## MgSe$_{4}$Zn$_{3}$ (space group P3m1, No. 156), biaxial ε$_{∥}$ = +1.5%, (0001) plane
PET-OMAD-S (machine-learned potential) results
strain energy per atom: 3.541 meV atom⁻¹
avg. in-plane stress (+ = tension): 1.577 GPa